Computed values

* AgZn₂AlS₄ (I4̄2m), at 600 K: r²SCAN median mean free path of heat-carrying phonons 37 nm, median phonon group velocity (heat-carrying modes) 2.2 km s⁻¹, median lifetime of heat-carrying phonons 18 ps